Calculations on the (10-10) surface plane of Ba-Rh-Sn compound BaRh2Sn (P6_3/mmc, No. 194) (3.9 Å thick) with BLYP yield a DOS within ~0.2 eV of E_F of 1.058 states/eV per atom.